First-principles data

adsorbed SiHI on Mo(110) | optB88-vdW//rev-vdW-DF2 (remark: the same calculation in rev-vdW-DF2 missed its lab check; some starts fell apart, so it may be short-lived) | formation energy E$_{f}$ with respect to gaseous SiH$_{4}$, HI and H$_{2}$: -2.63 eV
O impurity at an interstitial site in the Σ75 asymmetric GB of fcc Ir, θ = 52.2°, (3 -4 0)/(2 -11 10), site ranked 3 of 132 from the most stable by a learned potential, 0.9 solute atoms per nm² | r2SCAN | nearest-neighbour O–Ir spacing (minimum): 2.04 angstrom | Q$_{Bader}$ of solute O: -0.92 e | atomic volume of the O solute (Voronoi): 12.6 Å3